DFT results

LAK on r²SCAN geometries run on a-InGaZnO₄ obtained at a quenching rate of 3 K ps⁻¹, Zn atom (bonded to 4 O at 1.90 to 2.27 Å), defect-free quenched configuration #7 (remark: such values missed their lab check; a learned potential made the glass) finished: C_Q (e²qQ/h) of ⁶⁷Zn = 43.2 MHz